Calculated properties

When O2Sn in Fd-3m, no. 227 is calculated with optB88-vdW (remark: doubtful), the hole effective mass (harmonic mean over directions) is 2.602 m_0.